At the LDA level, neutral V_Se (site 2 of 4) in PbCdSe2 (P3m1) (32-atom host supercell) shows a computed largest gap near E_F of 0.421 eV and a computed gap between the highest occupied and lowest unoccupied levels of 0.421 eV.
At the PBE level, neutral Te_S in Ge3SSeTe (Cm) (biaxially strained by -1.5% in the (11-20) plane, cell of 24 atoms) shows a computed largest gap near E_F of 0.322 eV and a computed gap between the highest occupied and lowest unoccupied levels of 0.322 eV.